DFT results

## fluorinated α-Al2O3(0001) with 15.3 F/nm², ligand transfer F* + Ga(NMe2)3 → NMe2* + GaF(NMe2)2, which hands NMe2 to a top Al atom (originally bonded to 3 O and 3 F), 1.37 nm² cell
RPBE//r2SCAN+rVV10 results
remark: not checked against measurements; a surface atom is also pulled from its site; the product has a lower form
reaction energy from the separated reactants to the separated products: 1.85 eV

## Ir(CH2CCH2)(ads) → Ir(ads) + CH2CCH2(ads) on IrSi(011) (b < a < c), Si termination, Si precoverage 16.5 nm⁻², 1.57 nm² cell
RPBE//rev-vdW-DF2 results
remark: this method puts whole depositions too far uphill; the surface itself rearranges
energy of reaction with all species adsorbed separately: -1.24 eV

## reaction TiCpCl3* + Si* → TiCpCl2* + SiCl* on Si/Ti-terminated Ti5Si3(0001)
RPBE//rev-vdW-DF2 results
remark: this method puts whole depositions too far uphill; the program warned about an electronic state; an adsorbate's ring lies on the surface, and has nearly left its metal
energy of reaction with all species adsorbed separately: -0.52 eV

## otherwise clean Si(001)-2×1, with its top layer of Ge, reaction SiHCl* → SiH* + Cl* (decomposition of an adsorbed fragment; the group's Cl moves to a surface Ge atom that is three or more bonds from its site) bridging neighbouring atoms of two dimers in one row (Ge and Ge), 2.36 nm² cell
r2SCAN+rVV10 results
remark: not checked against measurements; the reference surface relaxed to a lower form
reaction energy (negative = exothermic): 0.25 eV